Computed values

compound; system; theory; remark; result
gas-phase reaction SiCl(CH3)(OH)2 + H2O → SiCl(OH)3 + CH4; -; PW6B95-D3(BJ)//ωB97X-D3(BJ); "the same calculation in ωB97M-V missed its lab check on activation energies; a lower saddle may exist"; activation enthalpy at 298 K relative to the separated reactants on the singlet surface 151.4 kJ/mol
pristine Pt(111); "surface Pt atom (bonded to 9 Pt, and to Co of the adsorbate; level with the adsorbate-free surface's top heavy atom) beside the adsorbed product of the step CoCp(CO)2 → Co(C5H5)(CO)* + CO*, 0.94 nm⁻² coverage"; r2SCAN+rVV10; "not fully relaxed in its magnetic state; the product may have lower forms"; "shortest Pt–Pt bond 2.73 Å; Pt-Pt bond length (max) 2.91 Å; substrate–adsorbate bond distance d(Pt–Co) 2.49 Å"
aqueous conversion of [Hf(C2H5O2)(OH)5]²⁻ (octahedral, singlet, ligand bound by 1 alcohol O, protonated at alcohol O) to [Hf(C2H4O2)(OH)4]²⁻ (octahedral, singlet, ligand bound by 2 alcohol O); "balanced by liquid water; ligand, in any protonation state: ethylene glycol"; PBE0-D3(BJ)/SMD//B3LYP-D4 with no outer waters; not checked against measurements; standard Gibbs energy difference (products − reactants) at 25 °C -4.2 kJ/mol
amorphous In-Ga oxide (In:Ga = 1:1); In atom (bonded to 6 O at 2.04 to 2.59 Å), defect-free, quenched sample 5; r2SCAN; "such values missed their lab check, which had only other elements; a learned potential made the glass; the sign means little, as η is near 1"; "¹¹⁵In NMR quadrupolar coupling parameter C_Q -306 MHz; quadrupole asymmetry parameter η 0.94"
hexagonal La2O3; V_O–Y_La pair, +1 charge state, spin-1/2, at the O site with 6 La neighbors at an average distance of 2.73 Å, near-Cs symmetry; PBEsol on HSE06 geometries; -; "summed spin population Σρ(La) 0.63 electrons; summed spin population Σρ(O) 0.27 electrons; summed spin population Σρ(Y) 0.11 electrons"
Co_Si at the coincidence-site interface between C54 TiSi2(001) and 3C-SiC(111) terminated by Si; one solute per 0.59 nm² of interface, 3:7 surface-cell match, rotation angle 10.7°, SiC under 1.6% and 1% in-plane strain, a shortest, c longest; r2SCAN; "not checked against measurements; an idealized interface, with no sites tried inside the SiC; includes a transfer of charge that parted faces wouldn't have"; energy of segregation to the SiC free surface created by fracture, from a substitutional site in bulk TiSi2 (negative if exothermic) -0.39 eV
gaseous SiHFBrI; name: bromofluoroiodosilane; G0W0@ωB97X-D3(BJ)//ωB97X-D3(BJ); -; "binding energy of occupied level 1, counted from the highest, with levels of like energy grouped 10.5 eV; binding energy of occupied level 2, counted from the highest, with levels of like energy grouped 11.4 eV; binding energy of occupied level 3, counted from the highest, with levels of like energy grouped 11.7 eV; binding energy of occupied level 4, counted from the highest, with levels of like energy grouped 12.7 eV; binding energy of occupied level 5, counted from the highest, with levels of like energy grouped 13.5 eV; binding energy of occupied level 6, counted from the highest, with levels of like energy grouped 16.1 eV"
reaction Ir(hfac)(CO)2* + O* → Ir(hfac)(CO)* + CO2* on Ir(211); hfac: hexafluoroacetylacetonate; r2SCAN+rVV10//rev-vdW-DF2; "the same calculation in rev-vdW-DF2 missed its lab check; only an estimate, as no saddle converged"; transition-state energy relative to the separately adsorbed reactants 1.93 eV
amorphous Ga-Zn oxide (Ga:Zn = 1:1); O atom (bonded to 3 Ga and 1 Zn at 1.92 to 2.10 Å), defect-free, quenched sample 3; HSE06 on r2SCAN geometries; "such values missed their lab check; a learned potential made the glass"; ¹⁷O quadrupole coupling C_Q (eQV_zz/h) -3.15 MHz
zircon-type ZrSiO4; Ag_Si defect; r2SCAN with HSE06 band edges; -; "zero-phonon line for electron capture in charge state -1 3.37 eV; lattice relaxation energy for electron capture by the -1 charge state 0.74 eV; avg. phonon energy (e⁻ capture at q = -1) 78 meV; lower-bound estimate of the Huang–Rhys parameter S for electron trapping in charge state -1 9.5; classical electron capture barrier for charge state -1 2.34 eV; spectral width of the emission at room temperature (e⁻ capture, initial q = -1) 0.60 eV"
gaseous Zr(O)H2; name: dihydridooxozirconium; B2GP-PLYP-D3(BJ)//ωB97X-D3(BJ); this method's mean absolute error is over its lab check's limit; electron affinity (adiabatic) 1.32 eV
(NH2 + H)/AlN(10-10) at full coverage (one NH2 atop each surface Al, one H atop each surface N); band of the Al-N stretch of NH2 bonded to Al and Hf (one mode per cell) at the reacting site before the step N-H* + N-Hf(NH2)3* → (N)2Hf(NH2)2* + NH3 (earlier: HfCl4 binds at N-H and loses Cl as HCl, then NH3 replaces the grafted group's Cl with NH2, releasing HCl (three times)), 0.9 nm² surface cell; rev-vdW-DF2; -; ω_harm 659 cm-1